Computed values

When In5Ni2Zr4 (space group No. 10) is calculated with r²SCAN, the elastic stiffness constant C44 is 70.5 GPa, the elastic stiffness constant C55 is 49.0 GPa, the elastic stiffness constant C66 is 75.9 GPa, the elastic stiffness constant C15 is -9.9 GPa, the elastic stiffness constant C25 is 0.4 GPa and the elastic stiffness constant C35 is 5.8 GPa.
We ran r²SCAN+rVV10 on C38H30S2 (space group No. 2) and found that its elastic stiffness constant C24 is -0.1 GPa, its elastic stiffness constant C25 is -0.3 GPa, its elastic stiffness constant C26 is 0.5 GPa, its elastic stiffness constant C34 is -4.8 GPa, its elastic stiffness constant C35 is -4.6 GPa and its elastic stiffness constant C36 is 2.0 GPa.